Simulation summary

## 4H-silicon carbide, pair made of antisite Si on the C sublattice and vanadium incorporated on the Si sublattice, 4H polytype, charge +2, spin 1/2, on the hexagonal site of C and the hexagonal site of Si, about Cs symmetry, nucleus: Si with 4 C at 1.82 to 1.95 Å and 1 V at 2.42 Å, 2.42 Å from the atom with the most spin, mean of 2 alike
PBEsol on HSE06 geometries results
net spin on the atom (in its Voronoi cell): 0.012 electrons

## monoclinic HfO2 [P21/c], Lu on Hf's site next to interstitial Cu, charge -1, spin 1/2, about C1 symmetry, nucleus: Cu with 4 O at 1.96 to 2.34 Å, 3 Hf at 2.59 to 2.74 Å and 1 Lu at 2.64 Å, part of the defect and with the most spin
DD-PBE0 on HSE06 geometries results
remark: this charge is never the stable one
net spin on the atom (in its Voronoi cell): 0.265 electrons

## germanium (Ge), pair made of a substitutional In atom and a substitutional S atom, at the measured lattice, charge 0, spin 1/2, about C3v symmetry, nucleus: Ge with 3 Ge at 2.45 Å and 1 S at 2.47 Å, with the most spin, mean of 3 alike
PBEsol on HSE06 geometries results
remark: the cell is far too small for this state; sensitive to the k-mesh
net spin on the atom (in its Voronoi cell): 0.081 electrons

## zinc blende GeSi [F-43m, No. 216], Hg incorporated on the Si sublattice, an ordered alloy, charge +1, spin 3/2, about Td symmetry, nucleus: Si with 4 Ge at 2.40 Å, 6.8 Å from the atom with the most spin, mean of 12 alike, the lower in isotropic coupling's size of 2 such
PBEsol on HSE06 geometries results
remark: the ground state is unsure; probably depends on the cell's size; sensitive to the k-mesh
net spin on the atom (in its Voronoi cell): 0.005 electrons